Simulation summary

Crystal & Symmetry & experiment & Functional & Result \\
\hline
hexagonal RbMgVO$_4$ & No. 173 & - & r2SCAN meta-GGA & crystallographic density D$_x$ 3.05 g cm⁻³; E$_{compound}$ − E$_{competing}$ phases 2 meV per atom; E$_{coh}$ 5.32 eV atom⁻¹ \\
HfO2 & P4/nmm & HfO2 (phase not stated): density 10.2 g/cm³ & optB86b-vdW & crystallographic density D$_x$ 11.37 g cm⁻³; E$_{compound}$ − E$_{competing}$ phases 202 meV per atom \\